First-principles data

[PBE0-D3(BJ)] gas-phase reaction MnCp(CO)2(py) → MnCp(CO)(py) + CO, py: pyridine: Mn-C distance to the leaving ligand in the reactant = 1.762 Å, total Wiberg-Mayer bond order to the leaving ligand = 1.12, relaxed force constant of the bond that breaks = 338 N/m, Bader charge on the leaving ligand in the reactant = -0.33 e, electronic dissociation energy to unrelaxed fragments = 214 kJ/mol
[PBE0-D3(BJ)] gas-phase reaction MnCp(C2Me2)(CO)2 → MnCp(C2Me2)(CO) + CO, C2Me2: 2-butyne: Mn-C distance to the leaving ligand in the reactant = 1.762 Å, total Wiberg-Mayer bond order to the leaving ligand = 1.04, relaxed force constant of the bond that breaks = 346 N/m, Bader charge on the leaving ligand in the reactant = -0.27 e, electronic dissociation energy to unrelaxed fragments = 198 kJ/mol